Computed values

La2Mg (Cmcm) ((001)-plane biaxial strain: -0.5%) was studied in DFT (PBEsol), where its lowest optical phonon frequency at Γ (imaginary shown as negative) equals 18.50 cm⁻¹.